Calculated properties

orthorhombic calcium bromide chloride in Pmn2$_1$
functional: r2SCAN+rVV10
pressure coefficient of the mean refractive index: 18.41 10⁻³ per GPa
maximum stress-optic constant C: 12.8 per TPa
maximum acousto-optic figure of merit M$_2$ for longitudinal waves: 11.42 10⁻¹⁵ s³/kg

monoclinic RbBSe$_2$ in C2/c
functional: r2SCAN+rVV10
pressure coefficient of the mean refractive index: 44.73 10⁻³ per GPa
maximum stress-optic constant C: 37.6 per TPa
maximum acousto-optic figure of merit M$_2$ for longitudinal waves: 91.08 10⁻¹⁵ s³/kg
maximum n⁷p²/(ρv) for Brillouin scattering: 1093.4 10⁻⁹ m² s/kg

Ruddlesden–Popper Cs$_3$Cd$_2$Cl$_7$
functional: r2SCAN+rVV10
pressure coefficient of the mean refractive index: 16.06 10⁻³ per GPa
maximum acousto-optic figure of merit M$_2$ for longitudinal waves: 12.1 10⁻¹⁵ s³/kg
maximum n⁷p²/(ρv) for Brillouin scattering: 190.3 10⁻⁹ m² s/kg

orthorhombic K$_2$NiSe$_2$ in Immm
functional: r2SCAN+rVV10
pressure coefficient of the mean refractive index: 9.76 10⁻³ per GPa
maximum stress-optic constant C: 44.8 per TPa
maximum acousto-optic figure of merit M$_2$ for longitudinal waves: 37.64 10⁻¹⁵ s³/kg
maximum n⁷p²/(ρv) for Brillouin scattering: 1287.1 10⁻⁹ m² s/kg

trigonal Cd$_2$SnBr$_6$ in P$\bar{3}$1m
functional: r2SCAN
pressure coefficient of the mean refractive index: 15.46 10⁻³ per GPa
maximum stress-optic constant C: 49.83 per TPa
maximum acousto-optic figure of merit M$_2$ for longitudinal waves: 22.84 10⁻¹⁵ s³/kg
maximum n⁷p²/(ρv) for Brillouin scattering: 461.4 10⁻⁹ m² s/kg

monoclinic zirconium nitride fluoride in P2$_1$/c
functional: r2SCAN+rVV10
pressure coefficient of the mean refractive index: 0.82 10⁻³ per GPa
maximum stress-optic constant C: 13.38 per TPa
maximum acousto-optic figure of merit M$_2$ for longitudinal waves: 2.51 10⁻¹⁵ s³/kg
maximum n⁷p²/(ρv) for Brillouin scattering: 291 10⁻⁹ m² s/kg

orthorhombic Ba$_3$Pb$_2$Cl$_{10}$ in Pnma
functional: r2SCAN+rVV10
pressure coefficient of the mean refractive index: 22.70 10⁻³ per GPa
maximum stress-optic constant C: 12.1 per TPa
maximum acousto-optic figure of merit M$_2$ for longitudinal waves: 26.4 10⁻¹⁵ s³/kg
maximum n⁷p²/(ρv) for Brillouin scattering: 518.4 10⁻⁹ m² s/kg

HgZnCr2O8 in C2/m
functional: r2SCAN+rVV10
pressure coefficient of the mean refractive index: 14.22 10⁻³ per GPa
maximum stress-optic constant C: 52.41 per TPa
maximum acousto-optic figure of merit M$_2$ for longitudinal waves: 36.79 10⁻¹⁵ s³/kg
maximum n⁷p²/(ρv) for Brillouin scattering: 1072 10⁻⁹ m² s/kg

tetragonal Cs$_3$BeI$_5$ in I4/mcm
functional: r2SCAN+rVV10
pressure coefficient of the mean refractive index: 54.42 10⁻³ per GPa
maximum stress-optic constant C: 13.3 per TPa
maximum acousto-optic figure of merit M$_2$ for longitudinal waves: 60.2 10⁻¹⁵ s³/kg
maximum n⁷p²/(ρv) for Brillouin scattering: 337.9 10⁻⁹ m² s/kg

Rb2Pb2O3 in I213
functional: r2SCAN+rVV10
pressure coefficient of the mean refractive index: 32.50 10⁻³ per GPa
maximum stress-optic constant C: 49.23 per TPa
maximum acousto-optic figure of merit M$_2$ for longitudinal waves: 79.8 10⁻¹⁵ s³/kg
maximum n⁷p²/(ρv) for Brillouin scattering: 713 10⁻⁹ m² s/kg

orthorhombic rubidium hydroxide in Cmc2$_1$
functional: r2SCAN+rVV10
pressure coefficient of the mean refractive index: 11.83 10⁻³ per GPa
maximum stress-optic constant C: 6 per TPa
maximum acousto-optic figure of merit M$_2$ for longitudinal waves: 4.95 10⁻¹⁵ s³/kg
maximum n⁷p²/(ρv) for Brillouin scattering: 86.4 10⁻⁹ m² s/kg

rhombohedral CsBiSe$_2$ in R$\bar{3}$m
functional: r2SCAN+rVV10
pressure coefficient of the mean refractive index: 9.64 10⁻³ per GPa
maximum stress-optic constant C: 69.61 per TPa
maximum acousto-optic figure of merit M$_2$ for longitudinal waves: 45.98 10⁻¹⁵ s³/kg
maximum n⁷p²/(ρv) for Brillouin scattering: 1024 10⁻⁹ m² s/kg

tetragonal Cs$_2$HgO$_2$ in I4/mmm
functional: r2SCAN+rVV10
pressure coefficient of the mean refractive index: 21.04 10⁻³ per GPa
maximum stress-optic constant C: 27.56 per TPa
maximum acousto-optic figure of merit M$_2$ for longitudinal waves: 31.44 10⁻¹⁵ s³/kg
maximum n⁷p²/(ρv) for Brillouin scattering: 284 10⁻⁹ m² s/kg

K3BP2 in P21/c
functional: r2SCAN+rVV10
pressure coefficient of the mean refractive index: 25.39 10⁻³ per GPa
maximum acousto-optic figure of merit M$_2$ for longitudinal waves: 49.8 10⁻¹⁵ s³/kg
maximum n⁷p²/(ρv) for Brillouin scattering: 1271.8 10⁻⁹ m² s/kg

Cs2TeSeS in Cc
functional: r2SCAN+rVV10
pressure coefficient of the mean refractive index: 129.97 10⁻³ per GPa
maximum stress-optic constant C: 164.54 per TPa
maximum acousto-optic figure of merit M$_2$ for longitudinal waves: 1460.9 10⁻¹⁵ s³/kg
maximum n⁷p²/(ρv) for Brillouin scattering: 9597.2 10⁻⁹ m² s/kg

rhombohedral YMg$_2$SbO$_6$ in R3
functional: r2SCAN
pressure coefficient of the mean refractive index: -0.53 10⁻³ per GPa
maximum stress-optic constant C: 3.92 per TPa
maximum acousto-optic figure of merit M$_2$ for longitudinal waves: 0.45 10⁻¹⁵ s³/kg
maximum n⁷p²/(ρv) for Brillouin scattering: 14.7 10⁻⁹ m² s/kg